a-Ga-Zn-O (cation ratio Ga:Zn = 1:5), O atom (bonded to 1 Ga and 3 Zn; 3.40 Å from the defect) at an O vacancy holding two H (charge +2; as one H on metal and a hydroxyl; the missing O was bonded to 4 Zn; nearest metals Zn at 2.1 Å, Zn at 2.2 Å, Zn at 2.3 Å, Zn at 2.8 Å and Zn at 3.7 Å) by r²SCAN (remark: not checked against measurements; a learned potential made the glass; without the cell's charged background, about 0.2 eV higher per unit of positive charge; with the core hole its sign may differ) => ΔE_B(O 1s, initial state) with respect to the pristine-film O average 0.70 eV, initial-state chemical shift of the O 1s XPS binding energy from the same atom's defect-free value 0.15 eV
Ti_Ru defect 4.6 Å below the Ru(10-10) surface by RPBE on rescaled rev-vdW-DF2 geometries (remark: the same calculation in rev-vdW-DF2 missed its lab check on pure metals) => ΔE_sub (Ti from Ti(s), Ru to Ru(s)) -1.04 eV
OH-terminated amorphous SiO2 (4.1 OH nm⁻²), reaction O-H* + Ru(dmpd)2 → O-Ru(dmpd)* + Hdmpd (Ru(dmpd)2 = bis(2,4-dimethylpentadienyl)ruthenium) at a full inhibitor layer of (dimethylamino)trimethylsilane (bound by SiMe3(NMe2) + H* → SiC3H9* + C2H7N; 2.8 per nm²), surface cell area 1.45 nm² by rev-vdW-DF2//r2SCAN+rVV10 (remark: not checked against measurements; from a constrained structure, not a true saddle; one patch of a glass that a learned potential made; the slab has a lower form) => E_TS relative to the separated reactants 2.89 eV, ΔE‡ (from the adsorbed state) 3.41 eV, change in transition-state energy due to the inhibitor (inhibited − uninhibited, most favorable site on each) 2.71 eV
amorphous InGaZnO4, O atom (bonded to 3 In and 1 Zn at 2.13 to 2.18 Å), sample 1, generated by quenching, no defect introduced by HSE06 on r2SCAN geometries (remark: such values missed their lab check; a learned potential made the glass) => ¹⁷O quadrupolar coupling constant C_Q 2.70 MHz
vacuum-separated HfO2 (001) slab containing 6 cation planes and constructed from the tetragonal structure (space group P42/nmc), hkl in the 3.6 × 3.6 × 5.2 Å cell setting, 3 H2O/25 Å² adsorbed on each face by r2SCAN on r2SCAN+rVV10 geometries (remark: not checked against measurements; the film left that phase as it relaxed, and what it became depends on the search; some molecules are loosely bound and turn easily; sensitive to the arrangement of H) => abs. face-to-face vacuum-level offset 0.04 eV
wz-AlN with V_N at the 180° DW on (10-10), zigzag inversion domain boundary IDB*, +2% biaxial strain in the basal plane, charge state +1, one defect per 93 Å² of wall area by HSE06 on r2SCAN+rVV10 geometries (remark: not checked against measurements; uncorrected for its images' field, which can attract the wall) => defect binding energy at the domain wall, where positive values favor binding 0.177 eV, absolute energy difference between the two domains 0.000 eV
formation of [Sb(C2O4)(OH)(H2O)] and H2O from [Sb(OH)3] and C2H2O4 in aqueous solution, ligand, in any protonation state: oxalate by ωB97M-V/C-PCM//B3LYP-D4 with no outer waters (remark: not checked against measurements, and ωB97M-V/SMD's mean absolute error on binding constants is 8.1 log units) => log10 equilibrium constant (25 °C) 3.7
beta-Si3N4 (P63/m), Al on Si's site next to a vacancy of N, charge -1, spin 1/2, on the N site with 3 Si at a mean 1.73 Å, about Cs symmetry, nucleus: Si with 3 N at 1.76 to 1.78 Å, with the most spin by r2SCAN on HSE06 geometries => spin density integrated over the atom's Voronoi cell 0.304 electrons
hydrolytic Si–N scission mediated by aqueous H3PO4 in a Si(NHSiH3)F2-NHSiH3 cluster representing silicon nitride, 3 additional explicit H₂O, etchant at 1 mol L⁻¹, associative reaction path by ωB97M-V/C-PCM//B3LYP-D4 (remark: this method missed its lab check; in ωB97M-V/SMD it lies below a neighboring minimum, so is no barrier from that side) => G_rel (TS5, H transfer, 25 °C, zero at separated reactants) -22.0 kJ/mol
Si(001)-(2×1):H surface, band of the Ge-H stretch of GeH bonded to Ge and two Si (2 modes per cell) at the reacting site before the step BH3(g) + H* → BH2* + H2(g) (at a surface Ge atom next to Ge), 2.4 nm² surface cell by r2SCAN+rVV10 (remark: not checked against measurements; this method's intensities are noisy on Si and Ge, and weak ones by twofold or more) => infrared band strength per cell for out-of-plane polarisation 52 km/mol
amorphous In-Ga-Zn oxide (In:Ga:Zn = 2:2:1), O atom (bonded to 1 In, 1 Ga and 1 Zn; 3.89 Å from the defect) at interstitial H (charge +1; as a hydroxyl; nearest metals Zn at 2.3 Å, Zn at 2.5 Å, In at 2.7 Å, Ga at 2.9 Å and Ga at 3.0 Å) by r²SCAN (remark: not checked against measurements; a learned potential made the glass; includes a lasting rearrangement of the glass; without the cell's charged background, about 0.2 eV higher per unit of positive charge; with the core hole its sign may differ) => ΔE_B(O 1s, initial state) with respect to the pristine-film O average -0.31 eV, initial-state chemical shift of the O 1s XPS binding energy from the same atom's defect-free value 0.03 eV
isolated Cl⁰–Sc⁰ atom pair, most stable electronic state found, E = 0 for the dissociated atoms by scalar-relativistic CCSD(T) (remark: not checked against measurements) => V(r = 0.15 Å) 12214.0 eV, V(r = 0.2 Å) 7016.6 eV, V(r = 0.25 Å) 4503.1 eV, V(r = 0.3 Å) 3029.2 eV, V(r = 0.35 Å) 2071.7 eV, V(r = 0.4 Å) 1467.1 eV
amorphous In-Ga-Zn oxide (In:Ga:Zn = 3:1:2), O atom (bonded to 2 In, 1 Ga and 1 Zn at 1.88 to 2.31 Å), defect-free, quenched sample 3 by r²SCAN (remark: such values missed their lab check; a learned potential made the glass) => ¹⁷O quadrupolar coupling constant C_Q 3.07 MHz, asymmetry η_Q of the quadrupole coupling tensor 0.88
cluster of 6 Rh atoms on Cu(100), lowest-energy isomer identified, without surface reaction by RPBE (remark: the same calculation in r2SCAN+rVV10 missed its lab check; a larger cell may hold a lower, longer shape) => fragmentation energy, N → 4 + 2 atoms, both fragments adsorbed 1.33 eV
reaction MoO(Cp)* → MoO* + (Cp)* on Mo(110) by rev-vdW-DF2 (remark: this method puts whole depositions too far uphill) => reaction energy for separately adsorbed reactants and products 0.32 eV
clean TiSi2(001) with the C54 structure, reaction HfCl4 → HfCl3* + Cl* at a full inhibitor layer of butylphosphonic acid (bound by BuPO3H2 → PC4H10O3* + H*; 3.8 per nm²), less one molecule per cell,, 1.57 nm² surface unit cell, gas-phase pressure of 10 Pa by transition-state theory on optB88-vdW//r2SCAN+rVV10 (remark: not checked against measurements; an unconfirmed saddle; other bonds change too; the product can fall back, so it assumes a further step that takes 1 s; the slab has a lower form; with estimated vibrations) => log10 of the net rate per site in s⁻¹ at 150 °C, for this reaction in the absence of competing ones -4.2, log10 of the net rate per site in s⁻¹ at 250 °C, for this reaction in the absence of competing ones -3.4, log10 of the net rate per site in s⁻¹ at 350 °C, for this reaction in the absence of competing ones -2.8
iodine adatom on free-standing monolayer hexagonal BN by HSE (remark: not checked against measurements) => binding energy of the free neutral atom to the sheet (positive if bound) 0.10 eV
titanium aluminide (P4/mmm, tetragonal), carbon interstitial (C_i), lowest-energy site, C coordinated by 2 Al and 4 Ti by r²SCAN (remark: run without spin, though r2SCAN would give the crystal moments; rough, from a coarse k-mesh) => trace of the relaxation volume tensor 5.6 Å³
amorphous 4:2:3 indium-gallium-zinc oxide, Zn atom (bonded to 5 O; to 4 O without the defect; 3.58 Å from the defect) at an O vacancy holding one H (charge +1; as H on metal; the missing O was bonded to 2 In and 1 Ga; nearest metals Ga at 1.6 Å, In at 2.1 Å, In at 2.9 Å, In at 3.1 Å and Ga at 3.2 Å) by HSE06 on r2SCAN geometries (remark: such values missed their lab check; a learned potential made the glass) => ⁶⁷Zn NQCC (C_Q) -17.5 MHz
a parallel bilayer of MoS2 sliding from AbA BcB to AbA CaC stacking, under a vertical pressure of 8 GPa, sites lettered from the bottom, anions in capitals by DFT-LDA (remark: not checked against measurements) => 2D elastic coefficient C11 for an individual layer 146.7 N/m, 2D elastic coefficient C12 for an individual layer 33.5 N/m
reaction Ir(acac)3* + O* → Ir(CH3C(O)CC(CH3)O)(acac)2* + OH* on Ir(111) precovered with 5.0 O per nm², 1.61 nm² cell, acac: acetylacetonate by r2SCAN+rVV10//rev-vdW-DF2 (remark: the same calculation in rev-vdW-DF2 missed its lab check on clean surfaces' barriers; the barrier may be too high, as the path starts above the reactants' lowest state; the clean surface was searched harder than the layer; the clean surface's cell may differ in width) => transition-state energy relative to that on the clean surface, both referenced to the gas phase 0.55 eV
the aqueous conversion of [Ru(OH)4(H2O)2]⁻ (octahedral, doublet) to [Ru(OH)4]⁻ (square planar, quartet), balanced by liquid water by ωB97M-V/SMD//B3LYP-D4 with 12 explicit outer waters and a learned potential's vibrations (remark: not checked against measurements; unsure by about 10 kJ/mol) => standard Gibbs energy change at 25 °C 79.0 kJ/mol
monoclinic (P21/c) HfO2 with Sr on 3.12% of the cation sites and compensating vacancies on 1.56% of the O sites, clamped to the polar phase's (001) plane at -1% biaxial strain, in its own lowest orientation, one quasi-random Hf31SrO63 cell by GGA-PBEsol (remark: not checked against measurements) => mean static dielectric constant at fixed strain 17.9, clamped static out-of-plane κ for the long axis along the film normal and the 2-fold axis in the film plane 15.3, average high-frequency dielectric constant ε_∞ 4.93, smallest principal static relative permittivity, strain-clamped 15.0, intermediate principal low-frequency dielectric constant at constant strain, ionic plus electronic 19.0, largest principal static relative permittivity ε^S 19.6
the Al adatom on Al-terminated CsCl-type RuAl(100), ideal cut, lowest-energy termination by RPBE (remark: the same calculation in r2SCAN missed its lab check on pure metals' adatoms; uses lower magnetic states in which it wasn't relaxed) => activation energy for migration 0.35 eV, effective diffusion barrier, formation energy plus migration barrier, stoichiometric crystal at 300 °C 2.23 eV